* ordered Cd0.6Zn0.4S0.2Te0.8 (Imm2, orthorhombic): DFT-PBEsol (remark: doubtful) average high-frequency dielectric constant 8.772, mean κ_lat (T = 300 K) 4.512 W/mK, directionally averaged lattice thermal conductivity at room temperature without isotope scattering 4.591 W/mK, directionally averaged long-wavelength refractive index 2.962
* InMgBr2Cl (P4/mmm, tetragonal), +3% uniaxial deformation along [110], cell otherwise fixed: DFT-PBEsol calculated minimum direct band gap 2.604 eV
* NbTiK2O6 (Fm-3m, cubic): DFT-r2SCAN atomic volume 12.5 Å3/atom
* ordered AlP0.875As0.125 (R3m, rhombohedral): DFT-PBEsol formation energy from the elements -0.56 eV/atom